Simulation summary

LC-ωPBE-D3(BJ)/SMD//B3LYP-D4 with no outer waters gives the aqueous equilibrium [Ni(H2O)6]²⁺ + C3H4N2 ⇌ [Ni(C3H4N2)(H2O)5]²⁺ + H2O (ligand, in any protonation state: imidazole) (remark: the same calculation in ωB97M-V/SMD missed its lab check; the method's mean absolute error on like measurements is 8.8 log units) a common logarithm of the equilibrium binding constant at 25 °C of 7.0.